Simulation summary

compound; space group; case; method; remark; defect formation enthalpy ΔHf [eV]
rutile-type RuO2; -; neutral carbon interstitial defect (C_i), 24-atom supercell, Ru-rich conditions; r2SCAN+rVV10; doubtful: it includes the strain energy of another functional's geometry; 3.08
ordered Sb2Se1.5Te1.5; #1; neutral antimony vacancy (V_Sb) (site 3 of 4), vs. pure elements, 30 atoms/cell; rSCAN; doubtful: it includes the strain energy of another functional's geometry; 1.00
ScInAl2N4; Pm; neutral N vacancy (next to 1 Al, 2 In and 1 Sc), 32-atom cell, from the pure elements; PBE; -; 2.45
HfTi4C2N3; #8; neutral nitrogen vacancy (V_N) (site 1 of 3), vs. pure elements, 30 atoms/cell; PET-OMat-S (machine-learned potential); -; 2.84
GaAlP2; P3m1; neutral P interstitial, 36-atom cell, from the pure elements; vdW-DF-cx; doubtful: it includes the strain energy of another functional's geometry; 3.00
ZrPtSi; #62; neutral zirconium vacancy (V_Zr), vs. pure elements, 24 atoms/cell; PET-OMat-S+D3(BJ) (machine-learned potential); -; 4.21
MgZn5O6; #8; neutral antisite magnesium on the zinc sublattice (Mg_Zn) (site 5 of 5), vs. pure elements, 24 atoms/cell; PBE; -; -2.48
MoIr; #187; neutral antisite iridium on the molybdenum sublattice (Ir_Mo), 36-atom supercell, Mo-rich conditions; PBEsol; -; 0.13
HfZr4C2N3; #8; neutral zirconium vacancy (V_Zr) (site 3 of 4), vs. pure elements, 30 atoms/cell; PBE; -; 4.54
PbBr2; P3m1; neutral Br vacancy (site 2 of 6), 36-atom cell, Br-rich; PET-OMat-S (machine-learned potential); doubtful: it includes the strain energy of another functional's geometry; 2.45
Ba2LaTaO6; #12; neutral interstitial tantalum (Ta_i), vs. pure elements, 30 atoms/cell; SCAN; doubtful: it includes the strain energy of another functional's geometry; 8.01
Cu2NF; #115; neutral nitrogen vacancy (V_N), vs. pure elements, 32 atoms/cell; PET-OMat-S (machine-learned potential); -; -1.81
In2GeSiO7; #8; neutral indium vacancy (V_In), vs. pure elements, 33 atoms/cell; MACE-MPA-0 (machine-learned potential); -; 8.77
ZrTiNO; #160; neutral zirconium vacancy (V_Zr), vs. pure elements, 28 atoms/cell; r2SCAN; -; 0.35
ordered W0.5Mo0.5Se2; #187; neutral antisite molybdenum on the tungsten sublattice (Mo_W), in-plane strain: +0.75% biaxial, plane: (0001), cell size: 24 atoms, μi = μi(pure element); PBE+D3(BJ); -; -0.38
CsCl-type RuSi; #221; neutral carbon interstitial defect (C_i), 32-atom supercell, Si-rich conditions; PBEsol; -; 3.78
ordered MoS0.5Te1.5; #156; neutral molybdenum vacancy (V_Mo) (next to 3 S and 3 Te), vs. pure elements, 24 atoms/cell; PET-OMat-S (machine-learned potential); doubtful: it includes the strain energy of another functional's geometry; 3.42
willemite-II Si3N4; -; neutral nitrogen vacancy (V_N), 28-atom supercell, Si-rich conditions; RPBE; doubtful: it includes the strain energy of another functional's geometry; 3.43
ordered W0.25Mo0.75Se2; #25; neutral selenium vacancy (V_Se) (site 4 of 4), vs. pure elements, 24 atoms/cell; MACE-MPA-0 (machine-learned potential); doubtful: it includes the strain energy of another functional's geometry; 2.33
ordered Si0.5Ge2.5N4; #6; neutral nitrogen vacancy (V_N) (site 1 of 8), vs. pure elements, 28 atoms/cell; PBE+D3; doubtful: it includes the strain energy of another functional's geometry; 3.34
Sc3InGa2N6; Cm; neutral Ga vacancy (site 2 of 2), 24-atom cell, from the pure elements; PBEsol; -; 5.92
InGaS3; #161; neutral antisite gallium on the indium sublattice (Ga_In), vs. pure elements, 40 atoms/cell; MACE-MPA-0 (machine-learned potential); -; 0.19
Zr2NbMoN4; #25; neutral hydrogen interstitial defect (H_i), vs. pure elements, 32 atoms/cell; PBE; doubtful: it includes the strain energy of another functional's geometry; 0.85
ordered Y5Ge1.5Si1.5; #189; neutral yttrium vacancy (V_Y) (next to 3 Ge), vs. pure elements, 32 atoms/cell; PBE; -; 3.03
Li3As; #225; neutral arsenic vacancy (V_As), 64-atom supercell, Li-rich conditions; LDA; doubtful: it includes the strain energy of another functional's geometry; 1.02
AlBN2; #8; neutral boron vacancy (V_B) (site 1 of 2), vs. pure elements, 32 atoms/cell; PET-OMat-S (machine-learned potential); -; 7.64
TiHfCN; #160; neutral nitrogen vacancy (V_N), vs. pure elements, 28 atoms/cell; PET-OMat-S (machine-learned potential); -; 3.04
Mo4Se7Te; P3m1; neutral Se vacancy (site 3 of 7), 48-atom cell, from the pure elements; PBE+D3(BJ); -; 3.28
ordered Ge1.5Si1.5N4; #6; neutral germanium vacancy (V_Ge) (site 2 of 3), vs. pure elements, 42 atoms/cell; r2SCAN; doubtful: it includes the strain energy of another functional's geometry; 9.28
NbC; #139; neutral carbon vacancy (V_C), C-rich chemical potentials, 32 atoms per supercell, biaxial ε∥ = +1.6% in (001); PBE; doubtful: it includes the strain energy of another functional's geometry; 0.24
TaNb3C3; #160; neutral carbon vacancy (V_C) (site 1 of 3), +1.5% biaxial strain in the (0001) plane of the ordered structure, 28-atom supercell, referenced to the pure elements; PBE; -; 1.80
Ge7C; #215; neutral carbon vacancy (V_C), 32-atom supercell, C-rich conditions; BLYP; doubtful: it includes the strain energy of another functional's geometry; -0.59